Computed values

La2Mg3Zn3 [R3m] by HSE => electronic DOS in a window of about ±0.4 eV centered on the Fermi energy 0.352 states/eV per atom
CuAu-type IrNb, Al substituting for Nb (Al_Nb), dopant: Al, 12.5% by TASK => electronic DOS in a window of about ±0.4 eV centered on the Fermi energy 0.485 states/eV per atom
SnSi5C4Ge2 [Pmm2], neutral Ge-on-Sn antisite, 48-atom cell by GGA-PBEsol => electronic DOS in a window of about ±0.4 eV centered on the Fermi energy 0.162 states/eV per atom
NbSe2 [P63/mmc], Sc substituting for Nb (site 2 of 2), 1 in 12 by r2SCAN+SOC => electronic DOS in a window of about ±0.4 eV centered on the Fermi energy 0.568 states/eV per atom
TiNb3CN3 [Pm-3m] by AM05 => electronic DOS in a window of about ±0.4 eV centered on the Fermi energy 0.466 states/eV per atom
CoIr3 [Pmmm], neutral Ir vacancy defect (Vac_Ir) (next to 2 Co and 10 Ir), calculated in a cell of 32 atoms by GGA-PBEsol => electronic DOS in a window of about ±0.4 eV centered on the Fermi energy 1.172 states/eV per atom, electron spin polarization in an energy window around EF -8.07 %, net magnetic moment of the simulation cell (spin only) 11.11 μ_B, maximum atom-resolved spin moment 1.445 μ_B
Au2Cu [P-62m], neutral N in an interstitial position (N_i), calculated in a cell of 27 atoms by r²SCAN => electronic DOS in a window of about ±0.4 eV centered on the Fermi energy 0.293 states/eV per atom
Pt2Te [P6_3/mmc], P substituting for Te (P_Te), 1 of 8 replaced by HSE => electronic DOS in a window of about ±0.4 eV centered on the Fermi energy 0.340 states/eV per atom
Hf3STe5 [P3m1], Sb substituting for Te (Sb_Te) (site 5 of 5), 1 of 20 replaced by GAM => electronic DOS in a window of about ±0.4 eV centered on the Fermi energy 0.259 states/eV per atom
Al2Cu2Pt [P3m1], neutral antisite Cu on the Al sublattice (Cu_Al) (9-fold site), calculated in a cell of 30 atoms by DFT-LDA => electronic DOS in a window of about ±0.4 eV centered on the Fermi energy 0.359 states/eV per atom
BiTeU [P4/nmm], neutral Te vacancy defect (Vac_Te), calculated in a cell of 24 atoms by PBEsol+D3(BJ)-ATM => electronic DOS in a window of about ±0.4 eV centered on the Fermi energy 2.383 states/eV per atom, electron spin polarization in an energy window around EF 85.80 %, net magnetic moment of the simulation cell (spin only) 22.77 μ_B, maximum atom-resolved spin moment 2.538 μ_B
K2NiF4-type O4RuSr2, Rh substituting for Ru (Rh_Ru), 1 of 5 replaced by r²SCAN (remark: doubtful) => electronic DOS in a window of about ±0.4 eV centered on the Fermi energy 0.209 states/eV per atom, net magnetic moment of the simulation cell (spin only) 9.079 μ_B, maximum atom-resolved spin moment 1.315 μ_B